Simulation summary

compound; functional; magnetization M [μB per atom]
rhombohedral perovskite Br3CsGe; PBE; 0.00